With SevenNet-l3i5 (machine-learned potential), we obtain for Ru5Rh3 in Im-3m a single-crystal elastic constant C11 of 214.7 GPa, a single-crystal elastic constant C12 of 255.4 GPa and a single-crystal elastic constant C44 of 145.7 GPa. Calculations on YSn3 in Fm-3m with DFT-PBEsol (remark: doubtful: the cell is unstable against strain in DFT) yield a single-crystal elastic constant C11 of 15.21 GPa, a single-crystal elastic constant C12 of 80.17 GPa and a single-crystal elastic constant C44 of 8.26 GPa. With EAM (force field), we obtain for TaNiAl2 in I4/mmm (remark: doubtful: it relaxed to a cell whose proportions differ from the given one's by over 8%) a single-crystal elastic constant C11 of 190.9 GPa, a single-crystal elastic constant C12 of 37.84 GPa, a single-crystal elastic constant C13 of 92.09 GPa, a single-crystal elastic constant C33 of 197.2 GPa and a single-crystal elastic constant C44 of 35.49 GPa. With DFT-PBEsol, we obtain for Zn2PdAl in F-43m (remark: doubtful: the cell is unstable against strain in DFT) a single-crystal elastic constant C11 of 118.9 GPa, a single-crystal elastic constant C12 of 136.6 GPa and a single-crystal elastic constant C44 of 75.07 GPa. With PET-OMAD-S (machine-learned potential), we obtain for Os2HgZn4Ga in R-3m a single-crystal elastic constant C11 of 227.7 GPa, a single-crystal elastic constant C12 of 140.4 GPa, a single-crystal elastic constant C13 of 106.2 GPa, a single-crystal elastic constant C33 of 257.5 GPa and a single-crystal elastic constant C44 of -22.63 GPa. With PET-MAD-S 1.6 (machine-learned potential), we obtain for NaInCl4 in R-3m a single-crystal elastic constant C11 of 35.05 GPa, a single-crystal elastic constant C12 of 48.17 GPa, a single-crystal elastic constant C13 of 26.35 GPa, a single-crystal elastic constant C33 of 37.80 GPa and a single-crystal elastic constant C44 of 18.68 GPa. With DFT-PBEsol, we obtain for vacancy-ordered double perovskite Cs2PdI6 (remark: doubtful) a single-crystal elastic constant C11 of 12.55 GPa, a single-crystal elastic constant C12 of 12.91 GPa, a single-crystal elastic constant C44 of 8.42 GPa and a Voigt–Reuss–Hill shear modulus of 3.14 GPa. With DFT-PBEsol, we obtain for NaInTe2 in I4/mcm a single-crystal elastic constant C11 of 27.57 GPa, a single-crystal elastic constant C12 of 27.44 GPa, a single-crystal elastic constant C13 of 10.59 GPa, a single-crystal elastic constant C33 of 67.48 GPa and a single-crystal elastic constant C44 of 9.49 GPa. With PET-OMat-S (machine-learned potential), we obtain for CsCl-type AuLi in Pm-3m a single-crystal elastic constant C11 of 29.85 GPa, a single-crystal elastic constant C12 of 64.40 GPa and a single-crystal elastic constant C44 of 37.38 GPa. Calculations on Al2O2Se in I4/mmm with SevenNet-0 (machine-learned potential) (remark: doubtful: the cell is unstable against strain in DFT) yield a single-crystal elastic constant C11 of 221.2 GPa, a single-crystal elastic constant C12 of 106.9 GPa, a single-crystal elastic constant C13 of 21.30 GPa, a single-crystal elastic constant C33 of 221.3 GPa and a single-crystal elastic constant C44 of -40.77 GPa. Calculations on MnFePtPd in P4mm with MACE-MPA-0 (machine-learned potential) yield a single-crystal elastic constant C11 of 176.7 GPa, a single-crystal elastic constant C12 of 235.6 GPa, a single-crystal elastic constant C13 of 145.0 GPa, a single-crystal elastic constant C33 of 240.6 GPa, a single-crystal elastic constant C44 of 85.39 GPa and a highest Γ-point phonon frequency of the simulation cell of 223.8 1/cm. With PET-OMat-S (machine-learned potential), we obtain for Pb3ZnSSe3 in R3m a single-crystal elastic constant C11 of 35.96 GPa, a single-crystal elastic constant C12 of 19.62 GPa, a single-crystal elastic constant C13 of 21.07 GPa, a single-crystal elastic constant C33 of 55.05 GPa and a single-crystal elastic constant C44 of -0.95 GPa. With DFT-PBE, we obtain for tetragonal BaC2 (remark: doubtful: the cell is unstable against strain in DFT) a single-crystal elastic constant C11 of 68.28 GPa, a single-crystal elastic constant C12 of 27.66 GPa, a single-crystal elastic constant C13 of 14.40 GPa, a single-crystal elastic constant C33 of 137.7 GPa and a single-crystal elastic constant C44 of -7.62 GPa. With MACE-MPA-0 (machine-learned potential), we obtain for Rb2AgI3 in P-3m1 a single-crystal elastic constant C11 of 13.02 GPa, a single-crystal elastic constant C12 of 21.18 GPa, a single-crystal elastic constant C13 of 12.58 GPa, a single-crystal elastic constant C33 of 26.93 GPa and a single-crystal elastic constant C44 of 7.00 GPa. With EAM (force field), we obtain for WAl in P4/mmm (remark: doubtful: it relaxed to a cell whose proportions differ from the given one's by over 8%) a single-crystal elastic constant C11 of 267.5 GPa, a single-crystal elastic constant C12 of 83.33 GPa, a single-crystal elastic constant C13 of 120.7 GPa, a single-crystal elastic constant C33 of 220.8 GPa and a single-crystal elastic constant C44 of 53.85 GPa. With PET-OMAD-S (machine-learned potential), we obtain for GaSb in R-3m (at 2 GPa) a single-crystal elastic constant C11 of 78.56 GPa, a single-crystal elastic constant C12 of 62.53 GPa, a single-crystal elastic constant C13 of 55.99 GPa, a single-crystal elastic constant C33 of 72.55 GPa and a single-crystal elastic constant C44 of 7.18 GPa. Calculations on Ni2PdSn in Fm-3m with PET-OMat-S (machine-learned potential) yield a single-crystal elastic constant C11 of 139.7 GPa, a single-crystal elastic constant C12 of 160.1 GPa and a single-crystal elastic constant C44 of 84.37 GPa. With SevenNet-l3i5 (machine-learned potential), we obtain for ErYAg6 in R-3m a single-crystal elastic constant C11 of 94.80 GPa, a single-crystal elastic constant C12 of 64.68 GPa, a single-crystal elastic constant C13 of 60.59 GPa, a single-crystal elastic constant C33 of 86.80 GPa and a single-crystal elastic constant C44 of 5.45 GPa. Calculations on Mg2AuGe in F-43m with PET-OMat-S (machine-learned potential) yield a single-crystal elastic constant C11 of 42.14 GPa, a single-crystal elastic constant C12 of 74.50 GPa and a single-crystal elastic constant C44 of 14.21 GPa. When Rb (Im-3m) is measured, the C11 is 2.89 GPa (single crystal, 298 K), the C12 is 2.44 GPa (single crystal, 298 K) and the C44 is 1.71 GPa (cubic, single crystal, 170 K). Calculations on bcc Rb with SevenNet-0 (machine-learned potential) (remark: doubtful: the result may have an error that comes from the set-up or the analysis) yield a single-crystal elastic constant C11 of 0.00 GPa, a single-crystal elastic constant C12 of 0.00 GPa and a single-crystal elastic constant C44 of 0.00 GPa. With CHGNet 0.3.0 (machine-learned potential), we obtain for SnNiPF in P4/mmm a single-crystal elastic constant C11 of 70.14 GPa, a single-crystal elastic constant C12 of 52.51 GPa, a single-crystal elastic constant C13 of 64.02 GPa, a single-crystal elastic constant C33 of 287.6 GPa and a single-crystal elastic constant C44 of -1.14 GPa. Calculations on BAlAsBi in P3m1 with PET-OMat-S (machine-learned potential) (remark: doubtful: the cell is unstable against strain in DFT) yield a single-crystal elastic constant C11 of 137.0 GPa, a single-crystal elastic constant C12 of 50.61 GPa, a single-crystal elastic constant C13 of 34.08 GPa, a single-crystal elastic constant C33 of 45.68 GPa and a single-crystal elastic constant C44 of -12.23 GPa. With PET-OMAD-S (machine-learned potential), we obtain for TaNbCSi in R3m a single-crystal elastic constant C11 of 243.1 GPa, a single-crystal elastic constant C12 of 139.9 GPa, a single-crystal elastic constant C13 of 168.1 GPa, a single-crystal elastic constant C33 of 290.6 GPa and a single-crystal elastic constant C44 of -20.77 GPa. With DFT-PBE, we obtain for Ti in Im-3m (remark: doubtful: the cell is unstable against strain in DFT) a single-crystal elastic constant C11 of 90.65 GPa, a single-crystal elastic constant C12 of 113.7 GPa and a single-crystal elastic constant C44 of 40.52 GPa. With MACE-MPA-0 (machine-learned potential), we obtain for InAuO in P4/mmm (remark: doubtful: the cell is unstable against strain in DFT) a single-crystal elastic constant C11 of 130.2 GPa, a single-crystal elastic constant C12 of 114.6 GPa, a single-crystal elastic constant C13 of 84.10 GPa, a single-crystal elastic constant C33 of 132.2 GPa and a single-crystal elastic constant C44 of 1.02 GPa. Calculations on antifluorite Ag2Te in Fm-3m with DFT (LDA) yield a single-crystal elastic constant C11 of 69.04 GPa, a single-crystal elastic constant C12 of 76.43 GPa and a single-crystal elastic constant C44 of -6.71 GPa. Calculations on NbP in Fm-3m with PET-MAD-S 1.6 (machine-learned potential) yield a single-crystal elastic constant C11 of 338.9 GPa, a single-crystal elastic constant C12 of 64.08 GPa and a single-crystal elastic constant C44 of -20.23 GPa. Calculations on CoPd3Ni2Si3 in P3m1 with MACE-MPA-0 (machine-learned potential) yield a single-crystal elastic constant C11 of 193.1 GPa, a single-crystal elastic constant C12 of 127.9 GPa, a single-crystal elastic constant C13 of 114.4 GPa, a single-crystal elastic constant C33 of 134.3 GPa and a single-crystal elastic constant C44 of -22.23 GPa. Calculations on LiAlO2 in R-3m with rigid-ion Morse (force field) (remark: doubtful: the cell is unstable against strain in DFT) yield a single-crystal elastic constant C11 of 284.5 GPa, a single-crystal elastic constant C12 of 104.9 GPa, a single-crystal elastic constant C13 of 34.18 GPa, a single-crystal elastic constant C33 of 567.4 GPa and a single-crystal elastic constant C44 of -26.65 GPa. With AM05, we obtain for ordered Sn0.5Si0.5O2 in F-43m a single-crystal elastic constant C11 of 113.5 GPa and a single-crystal elastic constant C12 of 97.64 GPa. With SevenNet-l3i5 (machine-learned potential), we obtain for PdNiSi in F-43m a single-crystal elastic constant C11 of 164.6 GPa, a single-crystal elastic constant C12 of 171.0 GPa and a single-crystal elastic constant C44 of -22.60 GPa. With MACE-MPA-0 (machine-learned potential), we obtain for PdAuAgBi in R-3m a single-crystal elastic constant C11 of 110.6 GPa, a single-crystal elastic constant C12 of 81.48 GPa, a single-crystal elastic constant C13 of 70.71 GPa, a single-crystal elastic constant C33 of 108.8 GPa and a single-crystal elastic constant C44 of 6.40 GPa.